LAK on r2SCAN geometries run on amorphous multicomponent oxide with In, Ga and Zn cations in a mole ratio of 5:1:6, Zn atom (bonded to 4 O; 3.82 Å from the defect) at interstitial H (charge -1; as H on metal; nearest metals Zn at 1.7 Å, In at 1.9 Å, Zn at 2.2 Å, Zn at 3.3 Å and In at 3.5 Å) (remark: such values missed their lab check; a learned potential made the glass; usually not the lowest form at this charge) finished: C_Q(⁶⁷Zn) = 21.7 MHz
LAK on r2SCAN geometries run on a-Ga-Zn-O (cation ratio Ga:Zn = 1:2), Zn atom (bonded to 4 O; 2.43 Å from the defect) at interstitial H (charge -1; as a hydroxyl; nearest metals Zn at 2.2 Å, Zn at 2.4 Å, Zn at 2.4 Å, Zn at 2.5 Å and Zn at 2.6 Å) (remark: such values missed their lab check; a learned potential made the glass; metals trap two of the electrons, and in HSE06 such forms are almost never as stable as charge +1; includes a lasting rearrangement of the glass; the sign means little, as η is near 1) finished: C_Q(⁶⁷Zn) = 24.8 MHz
DFT-r2SCAN run on a-In-Zn-O (cation ratio In:Zn = 1:5), Zn atom (bonded to 4 O; 3.71 Å from the defect) at interstitial H (charge -1; as H on metal; nearest metals Zn at 1.7 Å, Zn at 1.7 Å, Zn at 1.7 Å, Zn at 3.3 Å and Zn at 3.4 Å) (remark: such values missed their lab check; a learned potential made the glass; usually not the lowest form at this charge) finished: C_Q(⁶⁷Zn) = -15.9 MHz, quadrupolar asymmetry parameter η_Q = 0.30
HSE06 on r2SCAN geometries run on amorphous In-Ga-Zn oxide (In:Ga:Zn = 3:1:1), Zn atom (bonded to 4 O; 3.73 Å from the defect) at interstitial H (charge -1; as a hydroxyl; nearest metals Ga at 2.4 Å, Ga at 2.4 Å, In at 3.0 Å, In at 3.0 Å and Zn at 3.3 Å) (remark: such values missed their lab check; a learned potential made the glass; metals trap two of the electrons, and in HSE06 such forms are almost never as stable as charge +1; includes a lasting rearrangement of the glass) finished: C_Q(⁶⁷Zn) = -13.3 MHz